According to HSE06 + Boltzmann transport with a constant relaxation time, La₅Pb₃As (P6₃/mcm, No. 193) (r²SCAN geometry) (remark: the same calculation in r2SCAN missed its lab check on Hall coefficients for a constant mean free path; its Fermi surface is small, so slight doping could change this greatly; this method found a gap on its coarse mesh, which may be false; the mean Hall coefficient's sign depends on the scattering that is assumed) has an ordinary Hall effect (OHE) coefficient in a weak a-axis magnetic field at 295 K (negative for electrons) of 357 ×10⁻¹⁰ m³/C, an ordinary Hall coefficient R_0 in the low-field limit (T = 295 K, H ∥ c, negative for electrons) of -205 ×10⁻¹⁰ m³/C and an ordinary Hall effect (OHE) coefficient averaged over orientations at 295 K (weak field, negative for electrons) of 170 ×10⁻¹⁰ m³/C. According to r²SCAN, the S impurity in the bcc-Mo Σ3(110) twist GB (solute replacing Mo at 1.1 Å from the GB plane, coverage of 1 atom per 0.84 nm²) (remark: this method missed its lab check) has an E_seg relative to a substitutional site in bulk Mo (negative if bound) of -0.09 eV. At the rev-vdW-DF2//r²SCAN+rVV10 level, HNMe2 adsorbed on amorphous Al2O3 with 7.2 F per nm² (molecular adsorbate, areal density 0.90 nm⁻²) (remark: not checked against measurements; one small patch, and a learned potential made the glass; the surface is metastable, as it has a lower form) shows an adsorption energy, negative when adsorption is favourable of -1.93 eV. At the LAK on r²SCAN geometries level, Fd-3m Ge_(1−x)Ga_x with x = 1.85% (8.1×10²⁰ substitutional Ga atoms per cm³) (periodic neutral impurities, r2SCAN lattice of the undoped host, spin-orbit coupling neglected, conduction band minimum taken at the L point) (remark: not checked against measurements) shows a distance of the Fermi level below the top of the valence band when as many holes are added to the undoped host's rigid bands of 0.358 eV and a DOS at the Fermi level in the rigid-band approximation (undoped host, same hole density) of 3.8e+21 per eV per cm³.